First-principles data

compound & symmetry & method & remark & result \\
\hline
tetragonal La$_4$InSnGe$_4$ (lanthanum indium tin germanide) & P4/m, No. 83 & WC & doubtful & density of states within about 0.2 eV of the Fermi energy 0.478 states/eV per atom \\
monoclinic NbCo$_4$Mo intermetallic & C2/m, No. 12 & PBEsol+SOC & - & density of states within about 0.2 eV of the Fermi energy 1.402 states/eV per atom; maximum local spin moment 0.844 μ_B; highest atom-resolved orbital moment m$_L$ in absolute value 0.057 μ_B \\